According to r²SCAN, the 193Ir Mössbauer spectrum of La2IrIn [P4/mmm] has a quadrupole splitting ΔE_Q of Ir of 1.10 mm/s, a V_zz at the Ir nucleus of 7.16 ×10²¹ V/m² and an electric field gradient asymmetry η at the iridium nucleus of 0.00.
At the HSE06+SOC level, rubidium-intercalated graphite (RbC8) shows an intrinsic c-axis thermopower at 300 K of -2 uV/K, an intrinsic c-axis thermopower at 600 K of -5 uV/K and an intrinsic c-axis thermopower at 900 K of -7 uV/K.
According to r²SCAN, Fe3Sn on top of ZnO (0001) has an interfacial energy per unit area (γ_int) of 1.38 J/m^2.
According to r2SCAN+rVV10, Sr2Rh3AuBi4 [P-4m2] has a magnitude of C_Q(Au) of 49.6 MHz and a highest pure quadrupole resonance frequency of gold of 24.8 MHz.
According to r2SCAN+rVV10, the 193Ir Mössbauer spectrum of IrTeI [P21/m] has a quadrupole splitting ΔE_Q of Ir of 1.04 mm/s, a V_zz at the Ir nucleus of 6.11 ×10²¹ V/m² and an electric field gradient asymmetry η at the iridium nucleus of 0.80.
At the HSE06+SOC level, NaZn4As3 [R-3m] shows a n_i at 300 K of 3.7e+13 cm⁻³.
According to r2SCAN+rVV10 shifted to the HSE06 gap, Li2CeSnCl8 [P-1] has a 589 nm refractive index of 1.24 and an absorption coefficient at 589 nm from direct transitions of 5.0 per μm.
According to r2SCAN+rVV10 with HSE06 band edges, Fm-3m SrO(100) on Pna21 BiInO3(110) has a conduction-band offset (film minus the substrate) of 1.36 eV.
According to r2SCAN+SOC, n-type carriers in YNbN2 [P63/mmc] (remark: The undoped crystal's own electrons and holes change the coefficient by 10 μV/K or more up to 10¹⁹ per cm³ at 300 K, up to 10¹⁹ at 600 K and up to 10²⁰ at 900 K, and the second set's often at heavier doping and lower temperature too. Those values, of which some even have their sign reversed, hang on the gap, and on giving electrons and holes the same relaxation time. r2SCAN usually makes a gap too narrow. HSE06 gives these bands a gap of 0.35 eV) has a S (900 K, doping 1e+18 cm⁻³) of -6 uV/K.
At the r²SCAN level, filled skutterudite CeOs4P12 shows a V_zz at the Os nucleus of 16.0 ×10²¹ V/m², an electric field gradient asymmetry η at the osmium nucleus of 0.00, a magnitude of C_Q(Os) of 332 MHz and a highest pure quadrupole resonance frequency of osmium of 166 MHz.
According to vdW-DF3-opt2, LaAuSb2 [P4/nmm] has a C11 of 114 GPa, a C12 of 50.5 GPa, a C13 of 56.0 GPa, a C33 of 87.1 GPa and a C66 of 43.8 GPa.
According to r2SCAN with HSE06's shift, a-In11Te89 has a calculated E_Tauc of 0.676 eV.